Computed values

* O2 on Re(0001), with oxygen at 1/4 ML: r²SCAN (VASP, free layers: 3, k points: 12, layers: 6, spin orbit: False) (remark: may be unconverged) work function prior to adsorption of O2 5.11 eV